Calculations on the orthorhombic ordered CdSe0.5Te0.5 (100) surface in Pmn21 (4.5 Å film) with HSE06@PBE yield an ionisation energy of 6.06 eV. With DFT (PBEsol), we obtain for a (110)-oriented slab of NiAlP (about 12 Å thick (on the ordered crystal's own axes)) a mean density of states in a window of roughly ±0.2 eV centred on E_F of 0.206 states/eV per atom. Calculations on a (100)-oriented slab of ordered Ca3Ga0.5Al0.5 (about 13 Å thick ({110} on the underlying tetragonal axes), with Zn for the outermost Al) with hybrid DFT (HSE06) yield a work function Φ of 2.91 eV. Calculations on W substituting for Ti in Mg2TiPd9 in P4/mmm (1 in 4) with rev-vdW-DF2 yield a mean density of states in a window of roughly ±0.4 eV centred on E_F of 0.801 states/eV per atom. With hybrid DFT (HSE06), we obtain for a neutral Ge vacancy (site 6 of 9) in Ge9Si7 in Pmm2 (32-atom cell) a calculated HOMO-LUMO gap of 0.000 eV. With hybrid DFT (HSE06), we obtain for the (010) surface of Ag2SiSe3 in P21/c (3.4 Å film) an average nearest-neighbor distance of 2.330 Å, a height difference between the highest and lowest nuclei in the film of 1.855 Å and a minimum nearest-neighbour distance of 2.187 Å. With r2SCAN+rVV10, we obtain for K substituting for Sr in BaSr2O in Fd-3m (1 in 16) (remark: doubtful: the moment doesn't fit the electron count, so bands are partly filled on this k-mesh) a total spin moment m_s of the cell of 4.075 Bohr magnetons and a largest atomic spin magnetic moment of 0.167 Bohr magnetons. Calculations on a chlorine dopant on a tellurium site (Cl(Te)) (next to 1 Hg and 3 Zn) in monoclinic BeHg3Zn2Te6 in Cm (1 in 18) with DFT (r2SCAN) (remark: doubtful) yield a substitutional energy of 0.12 eV.